tetragonal LaCoGe3 (space group I4mm) was studied in HSEsol, where its density of states within about 0.4 eV of the Fermi level equals 0.273 states/eV per atom.

A neutral Ar interstitial in Y2H2BrI3 (space group P3m1) (32-atom cell, from the pure elements) was studied in r2SCAN+D3(BJ), where its formation energy equals 1.82 eV.

Mn2Pd3Ag5Au (space group Cm) was studied in r2SCAN meta-GGA, where its volume equals 16.2 Å³/atom.

Within MACE-MPA-0 (machine-learned potential), Sb-site Bi (BiSb) (4-fold site) in trigonal Ba3Mg2Cu2Sb4 (space group P-3m1) (1 out of 16) is found to have a substitution energy of 0.43 eV.

an orthorhombic titanium monoaluminide(010) slab (space group Pmma) (slab thickness = 9.7 Å) was studied in DFT (PBEsol), where its density of states within about 0.2 eV of the Fermi level equals 1.177 states/eV per atom.

Gd-site Lu (LuGd) (15-fold site) in hexagonal Gd2Ni12As7 (space group P-6) (1 out of 4) was studied in DFT (PBEsol), where its density of states within about 0.4 eV of the Fermi level equals 0.605 states/eV per atom, its spin polarisation near the Fermi level equals -6.09 %, its net spin moment of the cell equals 21.22 μB and its largest spin moment on one atom equals 6.977 μB.

Hf substituting for Ti in TiNi2Te3 (space group P21/m) (1 in 4) was studied in rev-vdW-DF2, where its density of states within about 0.4 eV of the Fermi level equals 0.803 states/eV per atom.

a L12 CrPt3(311) slab (slab thickness = 5.8 Å) was studied in vdW-DF-cx (remark: doubtful: it includes the strain energy of another functional's geometry), where its surface energy equals 2.74 J/m2.

Within r2SCAN meta-GGA, a neutral missing H atom (VH) in rhombohedral CsRbHCl (space group R3m) (28 atoms per supercell, pure elements as reference) is found to have a formation energy of 0.87 eV.

The (110) surface of TiPtAu (space group I4mm) (9.4 Å film) was studied in DFT (PBEsol), where its work function equals 4.82 eV.

Within r2SCAN meta-GGA, a neutral missing Pd atom (VPd) (site 2 of 2) in monoclinic YPd4Zn8 (space group C2/m) (26 atoms per supercell, pure elements as reference) is found to have a formation energy of 1.94 eV.

a tetragonal MgZn2WN4(100) slab (space group I-42m) (slab thickness = 11.7 Å) was studied in N12 (remark: doubtful: it includes the strain energy of another functional's geometry), where its surface energy equals 2.14 J/m2.

Within optB88-vdW, a neutral Al vacancy (next to 8 Al, 1 Mo, 1 Ti and 2 W) in TiWMoAl9 (space group Fmm2) (36-atom cell, from the pure elements) (remark: doubtful: it includes the strain energy of another functional's geometry) is found to have a formation energy of 0.58 eV.

a monoclinic BaCuBiTe3(010) slab (space group P2_1/m) (slab thickness = 8.8 Å) was studied in HSE06 hybrid DFT, where its electron affinity equals 3.13 eV.

Si-site Ge (GeSi) in tetragonal YMo2Si2C (space group P4/mmm) (1 out of 16) was studied in DFT (PBEsol), where its substitution energy equals 0.31 eV.

P-site Se (SeP) (next to 2 Ga and 2 In) in orthorhombic In3Ga5P2Sb6 (space group Pmm2) (1 out of 4) was studied in DFT-LDA (remark: doubtful: it includes the strain energy of another functional's geometry), where its substitution energy equals -0.21 eV.

Ti4AlN3 MAX phase was studied in DFT-LDA (remark: doubtful: it includes the strain energy of another functional's geometry), where its formation energy equals -1.79 eV/atom.

Sb substituting for P (4-fold site) in Sr2Cu4GeP3 (space group P-4m2) (1 in 12) was studied in HSE06 hybrid DFT, where its substitution energy equals 0.07 eV.

A neutral missing P atom (VP) (site 2 of 2) in monoclinic Sc5ZrP6 (space group C2/m) (36-site supercell) was studied in HSE06 hybrid DFT, where its density of states within about 0.4 eV of the Fermi level equals 0.212 states/eV per atom.

A sheet of HfSnS4 (space group C2/c) (1 layer) was studied in HSE06+D3, where its mean electron effective mass equals 0.44 m_e.

Hf substituting for Au in Au (space group Fm-3m) (1 in 27) was studied in optPBE-vdW, where its density of states within about 0.4 eV of the Fermi level equals 0.374 states/eV per atom.

A neutral missing N atom (VN) (site 5 of 6) in trigonal HfZrTi4N6 (space group P3m1) (48-site supercell) was studied in DFT (PBEsol), where its density of states within about 0.4 eV of the Fermi level equals 0.385 states/eV per atom.

The (001) surface of Ti3Ni2Si4 (space group C2/m) (13.6 Å film) was studied in HSE06 hybrid DFT (remark: doubtful: it includes the strain energy of another functional's geometry), where its surface energy equals 1.77 J/m2.

Within DFT (PBEsol), tetragonal LaYP2 (space group P4/mmm) is found to have a density of states within about 0.4 eV of the Fermi level of 0.157 states/eV per atom.